* Sc5In3N8 (P2/m), Ti substituting for Sc (site 3 of 4), 1 in 10: r²SCAN (remark: doubtful: the moment doesn't fit the electron count, so bands are partly filled on this k-mesh) calculated width of the largest electronic gap close to EF 1.275 eV, calculated occupied-unoccupied gap 0.000 eV
* In₂Ga₃AlAs₆ (P4̄m2), point defect Hg_Ga (site 2 of 2), 1 in 6: r²SCAN calculated width of the largest electronic gap close to EF 0.387 eV, calculated occupied-unoccupied gap 0.000 eV
* RbBeCl₃ (C2/m): HSE calculated width of the largest electronic gap close to EF 6.876 eV, calculated occupied-unoccupied gap 6.876 eV
* Li2AcBS4 (I-42m), La substituting for Ac, 1 in 4: LAK calculated width of the largest electronic gap close to EF 2.519 eV, calculated occupied-unoccupied gap 2.519 eV